DFT results

Task: estimate the ωB97M-V//ωB97X-D3(BJ) result for gaseous RuH2 (name: ruthenium dihydride) (remark: not checked against measurements; spin-contaminated).
Answer: vertical electron affinity 0.46 eV

Q: What does transition-state theory on optB88-vdW//r2SCAN+rVV10 give for the reaction O-H* + B2H6 → O-B2H5* + H2 on amorphous Al$_{2}$O$_{3}$ surface bearing 7.2 OH groups per nm² (surface cell area 1.11 nm², p = 10 Pa) (remark: r2SCAN+rVV10 missed its lab check on sticking probabilities; a higher saddle may lie on the way; includes a surface proton's move; one patch of a glass that a learned potential made; other bonds change too; the slab has a lower form)?
A: The Arrhenius activation energy of the reaction from the adsorbed state (250 °C) is 0.61 eV and the log10 of the rate constant of the reaction from the adsorbed state in s⁻¹ (250 °C) is 5.9.

Q: What does PBE0-D3(BJ)//ωB97X-D3(BJ) give for the gas-phase ion-pair formation e⁻ + AlF3(NCMe) → AlF3⁻ + MeCN⁺ + e⁻ (NCMe: acetonitrile) (remark: not checked against measurements)?
A: The thermochemical threshold energy at 0 K is 12.09 eV.

Q: What does LAK on r2SCAN geometries give for an In atom (bonded to 6 O at 2.11 to 2.32 Å) in amorphous oxide with a metal composition of In:Ga:Zn = 5:1:6 (undefected host, quenched structure no. 4) (remark: such values missed their lab check, which had only other elements; a learned potential made the glass)?
A: The quadrupole coupling C_Q of ¹¹⁵In is -195 MHz.

Q: What does CCSD(T)//ωB97X-D3(BJ) give for the gas-phase dissociative ionization e⁻ + EtCHO → CH3CHCHO + H⁺ + 2 e⁻ (parent molecule: propanal)?
A: The thermochemical threshold energy at 0 K is 17.44 eV.

Task: estimate the B3LYP-D4/C-PCM result for the first intermediate in the aqueous cleavage of the V-O bond of VO(OH)2-OVO(OH)2 (a cluster model of V2O5) by HF with H3O⁺ (3 further explicit waters, etchant at 1 mol/L, its parts already together, a path on which the metal first binds the new group; at this point: with the bond whole and a new group other than water on the metal).
Answer: V-O distance (bond to the leaving group) 1.803 Å, V-F distance (new bond) 1.781 Å and angle between the new bond and the bond to the leaving group 110 degrees

Q: What does r2SCAN give for a vacant nitrogen site at a basal (0001) fault of type I1 in gallium nitride (P6$_{3}$mc) (in the q = +1 charge state) (remark: not checked against measurements)?
A: The segregation energy (on the site nearest the fault plane, negative if bound, from the side of the polar fault on which the guest's energy is lower) is 0.035 eV and the segregation energy (on the lowest site near the fault, negative if bound, from the side of the polar fault on which the guest's energy is lower) is -0.001 eV.

Task: estimate the r2SCAN+rVV10 result for one CH4 molecule in amorphous porous organosilicate (SiCOH) with a 2:3 molar ratio of methyl groups to silicon (Si$_{27}$C$_{18}$O$_{45}$H$_{54}$ structural model) (TS geometry at one supercell's bottleneck, centred 2.39 Å from the nearest atom of the empty host, with a closest H–O contact of 2.29 Å) (remark: the glass is a bond-switching model; a lower path may be missing; the top is approximate, as no saddle converged).
Answer: harmonic wavenumber of the guest with the glass held still (13th highest mode) 90 cm-1

Task: estimate the r2SCAN+rVV10 on rescaled r2SCAN geometries result for the F$_{\mathrm{i}}$ defect in tantalum (Im$\bar{3}$m) (at 1 bar F$_{2}$, assuming no compound formation) (remark: not checked against measurements; beyond the dilute limit, so only a formal value).
Answer: log10 of the solubility in F atoms per host atom (100 °C) 22.3, log10 of the solubility in F atoms per host atom (400 °C) 10.8 and log10 of the solubility in F atoms per host atom (800 °C) 5.5

Task: estimate the LAK on r2SCAN geometries result for an O atom (bonded to 1 In, 1 Ga and 1 Zn; 3.68 Å from the defect) at an O vacancy holding two H (charge +2; as one H on metal and a hydroxyl; the missing O was bonded to 1 In, 1 Ga and 2 Zn; nearest metals In at 1.8 Å, Zn at 2.0 Å, Zn at 2.2 Å, Ga at 2.4 Å and Zn at 3.6 Å) in amorphous oxide with a metal composition of In:Ga:Zn = 2:1:1 (remark: such values missed their lab check; a learned potential made the glass).
Answer: quadrupole coupling C_Q of ¹⁷O -3.90 MHz

Q: What does DD-r2SCAN give for the (Hf$_{\mathrm{Si}}$–Va$_{\mathrm{O}}$) defect complex in quartz (silica) (P3$_{2}$21) (total magnetic moment 0 μB for q = +2 and 1 μB for q = +1, metastable configuration at q = +2) (remark: one charge is never the lowest (negative U))?
A: The mass-weighted displacement ΔQ between the charge states (+2/+1) is 10.37 amu^½ Å and the largest displacement of an atom between the charge states (+2/+1) is 1.20 Å.

Q: What does TASK give for CrB-type calcium monosilicide (remark: not checked against measurements)?
A: The ballistic conductance per area (across the (001) plane) is 0.251 ×10¹⁵ S/m², the ballistic conductance per area (across the (100) plane) is 0.179 ×10¹⁵ S/m², the ballistic conductance per area (across the (010) plane) is 0.127 ×10¹⁵ S/m², the ballistic conductance per area (across the (110) plane) is 0.177 ×10¹⁵ S/m², the ballistic conductance per area (across the (101) plane) is 0.226 ×10¹⁵ S/m² and the ballistic conductance per area (across the (011) plane) is 0.239 ×10¹⁵ S/m².

Task: estimate the PBE0-D4//rev-vdW-DF2 result for solid Zn4(C4H10NO)3(OMe)(Me)4 (C4H10NO has SMILES CCN([O-])CC) (molecular crystal, space group R3, 1 formula unit per primitive cell) (remark: the same calculation in rev-vdW-DF2 missed its lab check on differences between like compounds; melting and decomposition are ignored; this method overstates metal-organics' vapor pressures, on average over tenfold).
Answer: log10 of the vapor pressure in Pa (25 °C) -2.6, log10 of the vapor pressure in Pa (150 °C) 3.4, log10 of the vapor pressure in Pa (200 °C) 5.0, log10 of the vapor pressure in Pa (250 °C) 6.2 and sublimation temperature at a vapor pressure of 1 Torr 387 K

Task: estimate the RPA@PBEsol//r2SCAN+rVV10 result for HF on 4H-SiC(0001) terminated by one H atom per surface Si atom (associative (non-dissociative) adsorption at 1.02 nm⁻²) (remark: not checked against measurements).
Answer: adsorption energy (negative if bound) -0.03 eV

Task: estimate the r2SCAN result for an O atom (bonded to 4 In; 2.65 Å from the defect) at an O vacancy holding one H (charge +1; as H on metal; the missing O was bonded to 3 In; nearest metals In at 1.9 Å, In at 2.2 Å, In at 2.8 Å, In at 3.3 Å and In at 3.6 Å) in amorphous oxide with a metal composition of In:Ga:Zn = 10:1:1 (remark: not checked against measurements; a learned potential made the glass; without the cell's charged background, about 0.2 eV higher per unit of positive charge; with the core hole its sign may differ).
Answer: initial-state O 1s binding-energy shift (relative to its element's mean in the defect-free film) 0.05 eV and initial-state O 1s binding-energy shift (relative to the same atom without the defect) 0.08 eV

Q: What does HSE06 on r2SCAN+rVV10 geometries give for an unsupported (011) nanosheet comprising 8 cationic layers of orthorhombic Pca21-HfO$_{2}$ (c-axis polarization, per 37 Å² cell: 1 extra OH⁻ on the positive side, 1 extra H⁺ on the negative side) (remark: this method missed its lab check; sensitive to the arrangement of H; the k-mesh can miss a band edge)?
A: The ionisation energy (from the bulk band edge, polarization's positive face) is 8.33 eV and the ionisation energy (from the bulk band edge, polarization's negative face) is 6.84 eV.